Simulation summary

- Sb4S3 (space group R-3m), 121Sb Mössbauer resonance: r2SCAN+rVV10 mean isomer shift against InSb -5.30 mm/s
- FeRuSb6 (space group C2/m), 121Sb Mössbauer resonance: r2SCAN+rVV10 mean isomer shift against InSb -0.61 mm/s
- Sc6Sb3AsSe2 (space group C2/m), 121Sb Mössbauer resonance: DFT (r2SCAN) mean isomer shift against InSb 1.43 mm/s
- SrRh6Sb4 (space group P-6m2), 121Sb Mössbauer resonance: DFT (r2SCAN) mean isomer shift against InSb 1.93 mm/s
- SrSbSe3 (space group P212121), 121Sb Mössbauer resonance: r2SCAN+rVV10 mean isomer shift against InSb -5.69 mm/s
- Sb3PoBr7 (space group Cm), 121Sb Mössbauer spectrum: r2SCAN+rVV10 mean isomer shift against InSb -8.40 mm/s
- KMgAlSb2 (space group C2/m), 121Sb Mössbauer spectrum: r2SCAN+rVV10 mean isomer shift against InSb 0.91 mm/s
- YSb2 (space group Pnma), 121Sb Mössbauer resonance: r2SCAN+rVV10 mean isomer shift against InSb -0.48 mm/s
- ZrTi3Sb2P2 (space group P3m1), 121Sb Mössbauer resonance: DFT (r2SCAN) mean isomer shift against InSb 0.99 mm/s
- Mn3Sb(PO4)4 (space group Cm), 121Sb Mössbauer resonance: DFT (r2SCAN) mean isomer shift against InSb -1.44 mm/s
- Sr2CaPd4Sb3 (space group P-4m2), 121Sb Mössbauer spectrum: DFT (r2SCAN) mean isomer shift against InSb 1.52 mm/s
- La6GeSb5 (space group C2/m), 121Sb Mössbauer spectrum: r2SCAN+rVV10 mean isomer shift against InSb 0.89 mm/s